Calculated properties

Calculations on the gas-phase reaction Te(tBu)2 + NH3 → Te(tBu)(NH2) + isobutane with transition-state theory on CCSD(T)//PBE0-D3(BJ) (remark: not checked against measurements; the barrier from the reactants' complex may be much higher) yield a log10 of the pseudo-first-order rate constant in s⁻¹ at 100 Pa of co-reactant and 200 °C of -24.5, a log10 of the pseudo-first-order rate constant in s⁻¹ at 100 Pa of co-reactant and 300 °C of -19.8 and a log10 of the pseudo-first-order rate constant in s⁻¹ at 100 Pa of co-reactant and 400 °C of -16.4.
Calculations on the gas-phase reaction SiMeCl3 + HF → SiMeFCl2 + HCl with transition-state theory on PBE0-D3(BJ) (remark: not checked against measurements; the barrier from the reactants' complex may be much higher) yield a log10 of the pseudo-first-order rate constant in s⁻¹ at 100 Pa of co-reactant and 200 °C of -9.7, a log10 of the pseudo-first-order rate constant in s⁻¹ at 100 Pa of co-reactant and 300 °C of -7.5 and a log10 of the pseudo-first-order rate constant in s⁻¹ at 100 Pa of co-reactant and 400 °C of -5.9.
Calculations on the gas-phase reaction Hf(MeCp)2Me(OMe) + HF → Hf(MeCp)MeF(OMe) + MeCpH with transition-state theory on r2SCAN-D4//PBE0-D3(BJ) (remark: not checked against measurements; the barrier from the reactants' complex may be much higher) yield a log10 of the pseudo-first-order rate constant in s⁻¹ at 100 Pa of co-reactant and 200 °C of -0.2, a log10 of the pseudo-first-order rate constant in s⁻¹ at 100 Pa of co-reactant and 300 °C of 0.3 and a log10 of the pseudo-first-order rate constant in s⁻¹ at 100 Pa of co-reactant and 400 °C of 0.6.
With transition-state theory on ωB97M-V//PBE0-D3(BJ), we obtain for the gas-phase reaction PdCp(allyl) + H2 → Pd(allyl)H + CpH (remark: not checked against measurements; the saddle lies below the separated products; oxidative addition wasn't searched) a log10 of the pseudo-first-order rate constant in s⁻¹ at 100 Pa of co-reactant and 200 °C of -7.8, a log10 of the pseudo-first-order rate constant in s⁻¹ at 100 Pa of co-reactant and 300 °C of -5.8 and a log10 of the pseudo-first-order rate constant in s⁻¹ at 100 Pa of co-reactant and 400 °C of -4.3.
With transition-state theory on ωB97M(2)//PBE0-D3(BJ), we obtain for the gas-phase reaction TaH5 + H2S → TaH4(SH) + H2 (remark: not checked against measurements; the reactants first form a complex; the barrier from the reactants' complex may be much higher) a log10 of the pseudo-first-order rate constant in s⁻¹ at 100 Pa of co-reactant and 200 °C of 4.1, a log10 of the pseudo-first-order rate constant in s⁻¹ at 100 Pa of co-reactant and 300 °C of 3.9 and a log10 of the pseudo-first-order rate constant in s⁻¹ at 100 Pa of co-reactant and 400 °C of 3.8.
With transition-state theory on ωB97M-V//PBE0-D3(BJ), we obtain for the gas-phase reaction SiH3(NMe2) + NH3 → SiH3(NH2) + HNMe2 (remark: not checked against measurements; the barrier from the reactants' complex may be much higher) a log10 of the pseudo-first-order rate constant in s⁻¹ at 100 Pa of co-reactant and 200 °C of -10.3, a log10 of the pseudo-first-order rate constant in s⁻¹ at 100 Pa of co-reactant and 300 °C of -8.2 and a log10 of the pseudo-first-order rate constant in s⁻¹ at 100 Pa of co-reactant and 400 °C of -6.7.
Calculations on the gas-phase reaction Se(NMe2)2 + H2O → Se(NMe2)(OH) + HNMe2 with transition-state theory on ωB97M-V (remark: not checked against measurements; the barrier from the reactants' complex may be much higher) yield a log10 of the pseudo-first-order rate constant in s⁻¹ at 100 Pa of co-reactant and 200 °C of -14.2, a log10 of the pseudo-first-order rate constant in s⁻¹ at 100 Pa of co-reactant and 300 °C of -11.2 and a log10 of the pseudo-first-order rate constant in s⁻¹ at 100 Pa of co-reactant and 400 °C of -9.1.
Calculations on the gas-phase reaction SiMe2Cl2 + HF → SiMeFCl2 + CH4 with transition-state theory on ωB97M(2)//PBE0-D3(BJ) (remark: not checked against measurements; the barrier from the reactants' complex may be much higher) yield a log10 of the pseudo-first-order rate constant in s⁻¹ at 100 Pa of co-reactant and 200 °C of -15.2, a log10 of the pseudo-first-order rate constant in s⁻¹ at 100 Pa of co-reactant and 300 °C of -12.1 and a log10 of the pseudo-first-order rate constant in s⁻¹ at 100 Pa of co-reactant and 400 °C of -9.9.